compound & symmetry & case & theory & result \\
\hline
Fe3Te & Pmmn & double counting: fixed, bands: r2scan, kelvin: 600, wavelength: 5000 & r2SCAN+DMFT at 600 K with no U on the anions and a fixed double counting & paramagnetic gap from the DMFT optics calculation 0.0 eV; DMFT-calculated reflectivity R at λ = 5000 nm 79 %; optical absorption coefficient α at λ = 5000 nm (DMFT) 22.8 per μm; DMFT optical spectral weight below 0.5 eV relative to band theory 73 %; flat-surface solar absorptivity calculated by DMFT 42 %; T_vis of a 10 nm metal film from DMFT 25 % \\
triclinic HfZr3O8 & P1, triclinic & - & HSE06 & lattice thermal conductivity along the most conductive direction at 300 K from the Boltzmann transport equation with HSE06 8.85 W m-1 K-1 \\